| compound | symmetry | method | result |
|---|---|---|---|
| AgMgUS4 | #74 | DFT-r2SCAN | electron effective mass m* 5.30 m0 |
| PbHgGa2I8 | #12 | r2SCAN+rVV10 | mean Pb Bader volume 27.7 Å³; mean Hg Bader volume 49.9 Å³; mean Ga Bader volume 15.4 Å³; mean I Bader volume 48.5 Å³ |